crystal & symmetry & case & method & remark & result & experiment \\
\hline
MgCu$_{2}$ZrTe$_{4}$ & I$\bar{4}$2m & - & PBEsol & - & mean atomic volume 29.2 Å3/atom & - \\
PbB$_{2}$GeO$_{6}$ & R$\bar{3}$ & at the lattice parameters of CaB$_{2}$GeO$_{6}$ & B3LYP & - & calculated smallest valence-to-conduction band gap at the same k-point 6.210 eV & - \\
GaAl$_{5}$P$_{5}$As & Cm & external pressure of 1 GPa & HSE06 & - & calculated smallest valence-to-conduction band gap at the same k-point 2.533 eV & - \\
MnIrTe & F-43m & - & r2SCAN & - & E$_{f}$ -0.28 eV atom⁻¹ & - \\
chalcopyrite zinc silicon nitride & - & external pressure of 5 GPa & CAM-B3LYP & - & calculated smallest valence-to-conduction band gap at the same k-point 8.019 eV & - \\
Mo2AuC & P63/mmc & - & LDA & - & electronic density of states near the Fermi level (within about 0.2 eV) 0.603 states/eV per atom & - \\
Pb$_{3}$CdSTe$_{3}$ & Amm2 & - & PET-OMAD-S (machine-learned potential) & - & E$_{f}$ -0.36 eV atom⁻¹ & - \\
LaPtSi$_{3}$ & I4mm & - & PET-OMAD-S (machine-learned potential) & without LO-TO splitting & top zone-centre optical mode 402 cm⁻¹ & - \\
Ta$_{2}$Mo$_{2}$GeSi & No. 99 & - & HSEsol & - & electronic density of states near the Fermi level (within about 0.2 eV) 0.588 states/eV per atom & - \\
Ag$_{2}$ScBSe$_{4}$ & I$\bar{4}$ & - & MACE-MPA-0 (machine-learned potential) & - & G$_{VRH}$ 11.61 GPa; aggregate Young's modulus Y (VRH) 32.48 GPa; elastic constant C$_{11}$ 61.21 GPa; elastic constant C$_{12}$ 48.00 GPa; elastic constant C$_{13}$ 46.82 GPa; elastic constant C$_{33}$ 77.32 GPa & - \\
Zr$_{3}$S$_{5}$Se & Cm & - & rVV10 & - & mean atomic volume 23.6 Å3/atom & - \\
Ga5P4Sb & R3m & at 1.5 GPa & GW (G0W0@r²SCAN) & doubtful & calculated bandgap 0.80 eV & - \\
ordered CdS$_{0.25}$Se$_{0.5}$Te$_{0.25}$ & C2/m & - & r2SCAN & - & E$_{f}$ -0.60 eV atom⁻¹ & - \\
GaPSSe$_{3}$ & P1 & ε$_{biax}$ = +0.5% in the (001) plane & r2SCAN & - & longest Se–neighbour distance in the first coordination sphere 2.429 Å; ε$_{⊥}$ (normal to the (001) plane) -0.540 % & - \\
tetragonal perovskite strontium hafnium oxide & - & ε$_{biax}$ = +0.75% in the (110) plane & LDA & - & calculated bandgap 3.91 eV & unstrained SrHfO3 (cubic perovskite, Pm-3m): band gap 6.1 eV \\
Ti3SSe5 & P3m1 & - & rVV10 & - & B$_{0}$ 39 GPa & - \\
B$_{3}$N$_{2}$P & I$\bar{4}$m2 & - & PBEsol & - & calculated smallest valence-to-conduction band gap at the same k-point 1.468 eV & - \\
NiC$_{2}$N$_{2}$SeS & Cm & +3% strain along [010], no Poisson relaxation & r2SCAN & - & max. atomic spin moment m$_{s}$ 1.471 Bohr magnetons & - \\
Ga$_{4}$Al$_{2}$N$_{4}$SbP & Cm & - & r2SCAN & - & mean Al–neighbor distance (2 nearest neighbors) 1.923 Å & - \\
ordered NaSe$_{0.75}$S$_{0.25}$ & P3m1 & - & HSE06 & - & ρ 3.018 g/cm³; average nearest-neighbor distance 2.668 Å; a-axis length 4.635 Å; c 10.67 Å; mean nearest-neighbour distance of Se 2.380 Å; mean nearest-neighbour distance of S 2.289 Å & - \\
CaCd$_{2}$ZnSe$_{4}$ & R3m & - & HSE06 & without LO-TO splitting & top zone-centre optical mode 255 cm⁻¹ & - \\
ordered Cd$_{0.2}$Hg$_{0.4}$Zn$_{0.4}$S & R3m & - & PET-OMAD-S (machine-learned potential) & - & E$_{f}$ -0.50 eV atom⁻¹ & - \\
SrY$_{2}$F$_{8}$ & C2/m & - & HSE06 & - & calculated bandgap 9.41 eV & - \\
A15 Nb3Si & Pm-3n & +3% biaxial strain in the (001) plane & r2SCAN & - & ρ 7.393 g/cm³; average nearest-neighbor distance 2.618 Å; minimum first-shell coordination distance d$_{min}$ of Si 2.836 Å; longest Si–neighbour distance in the first coordination sphere 2.923 Å; ε$_{⊥}$ (normal to the (001) plane) -1.976 % & unstrained Nb3Si (hexagonal): density 7.8 g/cm³ \\